First-principles data

[DFT-r2SCAN] Co2NiGa [Cmcm]: net magnetization = 0.0 μB/atom
[r²SCAN+rVV10] C8H16CuN6O7 [P-1]: net magnetization = 0.0 μB/atom
[DFT-r2SCAN] orthorhombic BaCa₄Mg [Pmma]: net magnetization = 0.0 μB/atom
[DFT-r2SCAN] Rb2LiPuF6 [Fm-3m]: net magnetization = 0.5 μB/atom
[DFT-r2SCAN] orthorhombic Ba₂VS₃F₂ [Pnma]: net magnetization = 0.1 μB/atom
[r²SCAN+U] ZnScCrO4 [Imma]: net magnetization = 0.0 μB/atom
[DFT-r2SCAN] tetragonal MnNiPdAu [I4̄m2]: net magnetization = 0.0 μB/atom
[DFT-r2SCAN] La2Y [R-3m]: net magnetization = 0.3 μB/atom